Simulation summary

compound  case  method  remark  result
interstitial N at the Σ11 (113)[1-10] symmetric tilt grain boundary in fluorite NiSi2  one solute atom per 0.72 nm²  RPBE  not checked against measurements; may depend strongly on the coverage; the cut leaves faces that lie above the crystal's plain ones  ΔW_sep per solute atom (Rice-Wang), as-cleaved solute site, negative for embrittlement -0.48 eV
Zn at the coherent interface of Cu(111) with two sheets of h-BN  one solute atom per 0.66 nm², matched at 1:1 surface cells, rotated by 0°, BN strained by 0.7% and 0.7%  rev-vdW-DF2  the same calculation in r2SCAN missed its lab check; an idealized interface, with no sites tried inside the BN; includes a transfer of charge that parted faces wouldn't have  solute-induced change in the work of separation per solute atom in the Rice-Wang model, solute on the BN side after fracture (negative = embrittling) 1.43 eV
Pd at the Mo(110)/TiN(111) coincidence interface with N-terminated TiN  one solute atom per 0.98 nm², matched at 14:13 surface cells, rotated by 0.8°, TiN strained by 0.2% and -2.7%  RPBE  the same calculation in r2SCAN missed its lab check; an idealized interface, with no sites tried inside the TiN; the fracture surfaces are metastable  solute-induced change in the work of separation per solute atom in the Rice-Wang model, solute on the TiN side after fracture (negative = embrittling) 0.78 eV
W on the Mo site at the (114)[1-10] symmetric tilt grain boundary in C11b MoSi2  one solute atom per 0.81 nm²  RPBE  not checked against measurements; the fracture surfaces are metastable  ΔW_sep per solute atom (Rice-Wang), as-cleaved solute site, negative for embrittlement 0.28 eV
C at the Σ19 (116)[1-10] symmetric tilt grain boundary in bcc W  one solute atom per 0.62 nm²  GGA-PBEsol  only its sign in r2SCAN was checked against measurements  ΔW_sep per solute atom (Rice-Wang), as-cleaved solute site, negative for embrittlement -0.19 eV
Zr substituting for Al at the Σ3 (112)[1-10] symmetric tilt grain boundary in CsCl-type RhAl  one solute atom per 0.87 nm²  r²SCAN  not checked against measurements  effect of solute on work of separation, per solute atom, Rice-Wang (positive = cohesion-enhancing, negative = embrittling), ground-state solute site on either fracture surface -0.16 eV; change in work of separation per area, solute in the most favourable surface site on either side of the fracture -0.03 J m⁻²; segregation energy at the free surface for the solute in its preferred site on either fracture surface, zero at a substitutional site in bulk RhAl (negative = segregates) -0.82 eV
W substituting for Al at the coincidence interface of Al3Sc(111) with Ta-terminated WC-type TaN(0001)  one solute atom per 0.87 nm², matched at 1:4 surface cells, rotated by 0°, TaN strained by -1.6% and -1.6%  RPBE  the same calculation in r2SCAN missed its lab check; an idealized interface, with no sites tried inside the TaN; the conductor would break within itself first  solute-induced change in the work of separation per solute atom in the Rice-Wang model, solute on the Al3Sc side after fracture (negative = embrittling) 0.08 eV
Sn solute atom at the [001] symmetric tilt Σ5 (310) grain boundary in face-centred cubic Ir  one solute atom per 0.94 nm²  RPBE  only its sign in r2SCAN was checked against measurements  ΔW_sep per solute atom (Rice-Wang), as-cleaved solute site, negative for embrittlement -1.23 eV
Ge-doped Σ17(410)[001] symmetric tilt grain boundary in fcc Cu  one solute atom per 0.79 nm²  RPBE  only its sign in r2SCAN was checked against measurements  effect of solute on work of separation, per solute atom, Rice-Wang (positive = cohesion-enhancing, negative = embrittling), ground-state solute site on either fracture surface -0.44 eV
interstitial C atom at the Σ9 (221)[1-10] symmetric tilt boundary of CsCl-structured RuAl  one solute atom per 0.80 nm²  RPBE  not checked against measurements; the fracture surfaces are metastable; the host has moments that may be an artifact  effect of solute on work of separation, per solute atom, Rice-Wang (positive = cohesion-enhancing, negative = embrittling), ground-state solute site on either fracture surface -0.62 eV
Si in bcc Ta at the Σ = 3 symmetric tilt boundary, GB plane (111), rotation axis [1-10]  one solute atom per 0.76 nm²  RPBE  only its sign in r2SCAN was checked against measurements  ΔW_sep per solute atom (Rice-Wang), as-cleaved solute site, negative for embrittlement 0.26 eV
Co-doped Rh(111)/bcc Ta(110) coincidence interface  one solute atom per 0.75 nm², matched at 6:5 surface cells, rotated by 19.5°, Ta strained by -0.4% and -2.4%  GGA-PBEsol  the same calculation in r2SCAN missed its lab check; an idealized interface, with no sites tried inside the Ta; the conductor would break within itself first  Rice-Wang change in cleavage work per impurity atom (negative when embrittling), impurity left on the Rh side of the cleaved interface -0.10 eV
substitutional Si on an Al site at the metastable Al-terminated θ-CuAl2(001)/N-terminated WC-type TaN(0001) coincidence interface  one solute atom per 1.08 nm², matched at 3:15 surface cells, rotated by 15°, TaN strained by 0.1% and -3.7%  GGA-PBEsol  the same calculation in r2SCAN missed its lab check; an idealized interface, with no sites tried inside the TaN; the clean interface may be only metastable; a lower structure may exist; the fracture surfaces are metastable; a lower, rearranged form isn't counted; the conductor would break within itself first  solute-induced change in the work of separation per solute atom in the Rice-Wang model, solute on the CuAl2 side after fracture (negative = embrittling) -0.04 eV
Co substituting for Al at the Σ7 (321)[-111] symmetric tilt grain boundary in CsCl-type NiAl  one solute atom per 0.92 nm²  RPBE  not checked against measurements  ΔW_sep per solute atom (Rice-Wang), as-cleaved solute site, negative for embrittlement 0.44 eV
Bi segregated at the Σ9 (221)[1-10] symmetric tilt grain boundary in bcc Mo  one solute atom per 0.89 nm²  GGA-PBEsol  only its sign in r2SCAN was checked against measurements  effect of solute on work of separation, per solute atom, Rice-Wang (positive = cohesion-enhancing, negative = embrittling), ground-state solute site on either fracture surface -2.86 eV
W at the coincidence interface of Mo(110) with β-Si3N4(0001)  one solute atom per 1.05 nm², matched at 15:2 surface cells, rotated by 19.5°, Si3N4 strained by 3.6% and 1.5%  RPBE  the same calculation in r2SCAN missed its lab check; an idealized interface, with no sites tried inside the Si3N4; the fracture surfaces are metastable; the parted face has a broken bond, near which the guest sits; includes a transfer of charge that parted faces wouldn't have  solute-induced change in the work of separation per solute atom in the Rice-Wang model, solute on the Si3N4 side after fracture (negative = embrittling) 0.52 eV
Zr segregant at the Ta-terminated Mo(110)/WC-type TaN(0001) coincidence interface  one solute atom per 1.05 nm², matched at 15:14 surface cells, rotated by 0.4°, TaN strained by 1.4% and -0.7%  r²SCAN  this method missed its lab check; an idealized interface, with no sites tried inside the TaN; the host has moments that may be an artifact  solute-induced change in the work of separation per solute atom in the Rice-Wang model, solute on the TaN side after fracture (negative = embrittling) -0.36 eV; change in work of separation per unit area, solute on the TaN fracture surface -0.05 J m⁻²
Sn at the Σ7 (321)[-111] symmetric tilt grain boundary in fcc Rh  one solute atom per 0.81 nm²  RPBE  only its sign in r2SCAN was checked against measurements  ΔW_sep per solute atom (Rice-Wang), as-cleaved solute site, negative for embrittlement -1.13 eV
interstitial C at the coincidence interface of C54 TiSi2(001) with N-terminated wurtzite AlN(000-1)  one solute atom per 0.79 nm², matched at 4:9 surface cells, rotated by 0.1°, AlN strained by 2.5% and 1.9%, with a the shortest axis and c the longest  r²SCAN  this method missed its lab check; an idealized interface, with no sites tried inside the AlN; the fracture surfaces are metastable; the conductor would break within itself first  solute-induced change in the work of separation per solute atom in the Rice-Wang model, solute on the TiSi2 side after fracture (negative = embrittling) -0.02 eV; change in work of separation per unit area, solute on the TiSi2 fracture surface 0.00 J m⁻²
Re at the coincidence-site interface formed by Mo(110) and wurtzite-type AlN(000-1) with N termination  one solute atom per 0.84 nm², matched at 6:5 surface cells, rotated by 19.5°, AlN strained by 1.4% and -0.6%  GGA-PBEsol  the same calculation in r2SCAN missed its lab check; an idealized interface, with no sites tried inside the AlN  Rice-Wang change in cleavage work per impurity atom (negative when embrittling), impurity left on the Mo side of the cleaved interface 0.07 eV
nickel substituted for silicon at the coherent interface between C54-phase TiSi2(001) and oxygen-terminated alpha-quartz SiO2(0001)  one solute atom per 0.59 nm², matched at 1:1 surface cells, rotated by 0.1°, SiO2 strained by -2.9% and -3.4%, with a the shortest axis and c the longest  r²SCAN  this method missed its lab check; an idealized interface, with no sites tried inside the SiO2; the host has moments that may be an artifact; the conductor would break within itself first; the fracture surfaces are metastable; the bare oxygen-rich face may have a lower form  solute-induced change in the work of separation per solute atom in the Rice-Wang model, solute on the TiSi2 side after fracture (negative = embrittling) -0.19 eV; change in work of separation per unit area, solute on the TiSi2 fracture surface -0.05 J m⁻²
W replacing Si at the coincidence-lattice interface between Ru(0001) and Si-terminated CoSi2(111)  one solute atom per 0.86 nm², matched at 7:13 surface cells, rotated by 5.2°, Ru strained by 2% and 2%  RPBE  the same calculation in r2SCAN missed its lab check; an idealized interface, with no sites tried inside the Ru; the conductor would break within itself first  solute-induced change in the work of separation per solute atom in the Rice-Wang model, solute on the CoSi2 side after fracture (negative = embrittling) -0.27 eV
Si at the coincidence interface of Mo(110) with two sheets of graphene  one solute atom per 1.12 nm², matched at 16:22 surface cells, rotated by 6.2°, graphene strained by -0.1% and -2.6%  rev-vdW-DF2  the same calculation in r2SCAN missed its lab check; an idealized interface, with no sites tried inside the graphene  Rice-Wang change in cleavage work per impurity atom (negative when embrittling), impurity left on the Mo side of the cleaved interface -0.15 eV
Mn-for-Si substitution at the CSL interface of B20 CoSi(001) and TiN(111) (Ti-terminated)  one solute atom per 1.15 nm², matched at 6:15 surface cells, rotated by 0°, TiN strained by 1.5% and -2.4%  r²SCAN  this method missed its lab check; an idealized interface, with no sites tried inside the TiN; r2SCAN probably overstates its magnetism; the host has moments that may be an artifact; the interface was relaxed in a higher electronic state; the conductor would break within itself first  solute-induced change in the work of separation per solute atom in the Rice-Wang model, solute on the CoSi side after fracture (negative = embrittling) 0.47 eV; change in work of separation per unit area, solute on the CoSi fracture surface 0.07 J m⁻²
Br segregated to the coincidence interface between Cu(111) and Ru(0001)  one solute atom per 0.72 nm², matched at 13:12 surface cells, rotated by 16.1°, Ru strained by -2.7% and -2.7%  RPBE  the same calculation in r2SCAN missed its lab check; an idealized interface, with no sites tried inside the Ru; the conductor would break within itself first  Rice-Wang change in cleavage work per impurity atom (negative when embrittling), impurity left on the Cu side of the cleaved interface -3.30 eV
W substituting for Sc at the Σ3 (112)[1-10] symmetric tilt grain boundary in L12 Al3Sc  one solute atom per 1.64 nm²  RPBE  not checked against measurements; the cut leaves faces that lie above the crystal's plain ones  ΔW_sep per solute atom (Rice-Wang), as-cleaved solute site, negative for embrittlement 0.83 eV
Ti substitution for Rh at the coincidence-lattice interface between RhAl(110) and O-terminated α-quartz SiO2(0001)  one solute atom per 1.25 nm², matched at 10:6 surface cells, rotated by 0°, SiO2 strained by 0.9% and -1.1%  RPBE  the same calculation in r2SCAN missed its lab check; an idealized interface, with no sites tried inside the SiO2; the partner has distorted; the conductor would break within itself first; the fracture surfaces are metastable; the bare oxygen-rich face may have a lower form  solute-induced change in the work of separation per solute atom in the Rice-Wang model, solute on the RhAl side after fracture (negative = embrittling) 0.98 eV
interstitial F atom at the NiAl(110) / N-terminated wz-AlN(000-1) coincidence heterointerface  one solute atom per 0.93 nm², matched at 8:11 surface cells, rotated by 12.4°, AlN strained by 3.7% and -2.7%  GGA-PBEsol  the same calculation in r2SCAN missed its lab check; an idealized interface, with no sites tried inside the AlN; a lower, rearranged form on a fracture surface isn't counted; the conductor would break within itself first  solute-induced change in the work of separation per solute atom in the Rice-Wang model, solute on the NiAl side after fracture (negative = embrittling) -1.33 eV
W at the Ir(111)/3C-SiC(111) coincidence interface with Si-terminated SiC  one solute atom per 0.77 nm², matched at 4:3 surface cells, rotated by 30°, SiC strained by 1.9% and 1.9%  GGA-PBEsol  the same calculation in r2SCAN missed its lab check; an idealized interface, with no sites tried inside the SiC; the conductor would break within itself first; includes a transfer of charge that parted faces wouldn't have  solute-induced change in the work of separation per solute atom in the Rice-Wang model, solute on the SiC side after fracture (negative = embrittling) 3.80 eV
Co substituting for Si at the coincidence interface of tetragonal MoSi2(110) with β-Si3N4(0001)  one solute atom per 0.53 nm², matched at 3:1 surface cells, rotated by 29.9°, Si3N4 strained by 3.1% and 2.8%  r²SCAN  this method missed its lab check; an idealized interface, with no sites tried inside the Si3N4; the fracture surfaces are metastable  solute-induced change in the work of separation per solute atom in the Rice-Wang model, solute on the MoSi2 side after fracture (negative = embrittling) -0.42 eV; change in work of separation per unit area, solute on the MoSi2 fracture surface -0.13 J m⁻²
Zr at the Ru(0001)/TiN(111) coincidence interface with Ti-terminated TiN  one solute atom per 1.01 nm², matched at 16:13 surface cells, rotated by 13.9°, TiN strained by 0.3% and 0.3%  r²SCAN  this method missed its lab check; an idealized interface, with no sites tried inside the TiN; the conductor would break within itself first  Rice-Wang change in cleavage work per impurity atom (negative when embrittling), impurity left on the Ru side of the cleaved interface -1.26 eV; change in work of separation per unit area (solute on the Ru fracture surface) -0.20 J m⁻²
magnesium at the coincidence-lattice interface of iridium (111) with the nitrogen-terminated (111) face of TiN  one solute atom per 1.02 nm², matched at 16:13 surface cells, rotated by 13.9°, TiN strained by 0.8% and 0.8%  RPBE  the same calculation in r2SCAN missed its lab check; an idealized interface, with no sites tried inside the TiN  solute-induced change in the work of separation per solute atom in the Rice-Wang model, solute on the TiN side after fracture (negative = embrittling) 0.04 eV